Computed values

crystal & space group & system & method & remark & A$_{iso}$(²⁹Si) [MHz] & anisotropic part b of the silicon-29 hyperfine interaction (where A∥ = a + 2b) [MHz] \\
\hline
Si-I & - & indium–iron defect pair (In$_{\mathrm{Si}}$–Fe$_{\mathrm{i}}$), charge 0, spin 3/2, about C2v symmetry, nucleus: Si with 4 Si at 2.34 to 2.41 Å and 1 Fe at 2.78 Å, 2.78 Å from the atom with the most spin, mean of 4 alike & DD-PBE0 on HSE06 geometries & the isotropic part lacks core polarization & -5.31 & 0.56 \\
beta-Si3N4 & P63/m & vacancy of N next to interstitial H, charge -3, spin 1/2, on the N site with 3 Si at a mean 1.74 Å, about Cs symmetry, nucleus: Si with 4 N at 1.69 to 1.77 Å, 3.41 Å from the atom with the most spin & PBEsol on HSE06 geometries & the isotropic part lacks core polarization & -50.4 & -2.15 \\
3C-SiC & F-43m & vacancy of C, 3C polytype, charge +1, spin 1/2, about Cs symmetry, nucleus: Si with 4 C at 1.87 to 1.88 Å, 4.5 Å from the atom with the most spin, mean of 4 alike & DD-PBE0 on HSE06 geometries & the isotropic part lacks core polarization & -10.2 & -0.53 \\
Si2N2O & Cmc21 & O on N's site next to a vacancy of Si, charge 0, spin 1/2, about C1 symmetry, nucleus: Si with 1 O at 1.62 Å and 3 N at 1.70 to 1.89 Å, 3.08 Å from the atom with the most spin & r²SCAN on HSE06 geometries & the isotropic part lacks core polarization & -28.6 & -3.48 \\
low quartz (SiO$_{2}$) & - & copper on the silicon site (CuSi), charge 0, spin 3/2, about C2 symmetry, nucleus: Si with 4 O at 1.61 to 1.63 Å, 3.11 Å from the atom with the most spin, mean of 2 alike, the higher in isotropic coupling's size of 2 such & r²SCAN on HSE06 geometries & the isotropic part lacks core polarization & 3.05 & -0.91 \\